DFT results

| crystal | space group | system | method | net spin moment [μ_B/atom] |
|---|---|---|---|---|
| (10-10) rhombohedral PtCuF6 surface | R-3 | 7.2 Å slab | DFT-PBEsol | 0.22 |
| cubic strontium nickel molybdate (Sr2NiMoO6) | Fm-3m | - | PBEsol+U | 0.20 |